InAlP2 in the P-4m2 structure with 3.12% substitution of In by Si (3.4×10²⁰ cm⁻³) (ordered-alloy model without spin-orbit coupling, periodic arrangement of neutral dopant atoms, undoped bulk r2SCAN cell dimensions) was studied in LAK on r2SCAN geometries (remark: the same calculation in HSE06 missed its lab check), where its calculated change in the band gap (undoped host with as many electrons in jellium) equals 0.001 eV.

Within r2SCAN, Zn2SnO4 (P4122):Al_Zn 6.25%, 1.5×10²¹ cm⁻³ (neutral impurity under periodic boundary conditions, site surrounded by 6 O, site-symmetry group 2, cell held at the undoped r2SCAN lattice, without spin-orbit coupling) (remark: the same calculation in HSE06 missed its lab check) is found to have a calculated change in the band gap (undoped host with as many electrons in jellium) of -0.021 eV, a rise of the absorption edge (undoped host with as many electrons in jellium) of 1.362 eV, an optical effective mass (undoped host with as many electrons in jellium) of 0.469 m_e and a unscreened plasma energy (undoped host with as many electrons in jellium) of 2.13 eV.

Within TASK on r2SCAN geometries, InSb (F-43m) with Ge on 1.56% of the Sb sites (2.3×10²⁰ cm⁻³) (periodic array of neutral dopants, at the undoped r2SCAN+rVV10 lattice, no spin-orbit coupling) (remark: the same calculation in HSE06 missed its lab check) is found to have a calculated change in the band gap (undoped host with as many holes in jellium) of 0.002 eV, a rise of the absorption edge (undoped host with as many holes in jellium) of 0.272 eV, an optical effective mass (undoped host with as many holes in jellium) of 0.353 m_e and a unscreened plasma energy (undoped host with as many holes in jellium) of 0.938 eV.

Within r2SCAN, P4̅m2 InAlP2 with C at 3.4×10²⁰ cm⁻³ on 1.56% of P sites (ordered-alloy model without spin-orbit coupling, periodic arrangement of neutral dopant atoms, undoped bulk r2SCAN cell dimensions) (remark: the same calculation in HSE06 missed its lab check) is found to have a calculated change in the band gap (undoped host with as many holes in jellium) of 0.014 eV, an optical effective mass (undoped host with as many holes in jellium) of 0.590 m_e and a unscreened plasma energy (undoped host with as many holes in jellium) of 0.892 eV.

wz-CdSe (P6_3mc) with 2.78% Br substitution on the Se sublattice, 4.9×10²⁰ cm⁻³ (ordered neutral dopants, r2SCAN+rVV10 lattice parameters of the pristine host, spin-orbit coupling neglected) was studied in LAK on r2SCAN geometries (remark: the same calculation in HSE06 missed its lab check), where its calculated change in the band gap (undoped host with as many electrons in jellium) equals -0.003 eV, its rise of the absorption edge (undoped host with as many electrons in jellium) equals 1.157 eV, its optical effective mass (undoped host with as many electrons in jellium) equals 0.337 m_e and its unscreened plasma energy (undoped host with as many electrons in jellium) equals 1.41 eV.

Within r2SCAN, AlAs (F-43m) with Se on 3.12% of the As sites (6.8×10²⁰ cm⁻³) (periodic array of neutral dopants, at the undoped r2SCAN lattice, no spin-orbit coupling) (remark: the same calculation in HSE06 missed its lab check) is found to have a calculated change in the band gap (undoped host with as many electrons in jellium) of -0.010 eV, an optical effective mass (undoped host with as many electrons in jellium) of 0.408 m_e and a unscreened plasma energy (undoped host with as many electrons in jellium) of 1.52 eV.

AlAs (space group F-43m) doped with 6.8×10²⁰ cm⁻³ Mg occupying 3.12% of the Al sublattice (periodically repeated neutral dopants, lattice constants fixed at the undoped r2SCAN values, no SOC) was studied in LAK on r2SCAN geometries (remark: the same calculation in HSE06 missed its lab check), where its calculated change in the band gap (undoped host with as many holes in jellium) equals 0.021 eV, its optical effective mass (undoped host with as many holes in jellium) equals 0.571 m_e and its unscreened plasma energy (undoped host with as many holes in jellium) equals 1.28 eV.

4H-SiC (P63mc) with Be on 2.78% of the Si sites (1.3×10²¹ cm⁻³) (periodic array of neutral dopants, site beside 4 C (hexagonal), at the undoped r2SCAN lattice, site symmetry 3m, no spin-orbit coupling) was studied in TASK on r2SCAN geometries (remark: the same calculation in HSE06 missed its lab check; another form is close in energy, and other methods may prefer it), where its calculated change in the band gap (undoped host with as many holes in jellium) equals 0.070 eV, its optical effective mass (undoped host with as many holes in jellium) equals 1.08 m_e and its unscreened plasma energy (undoped host with as many holes in jellium) equals 1.85 eV.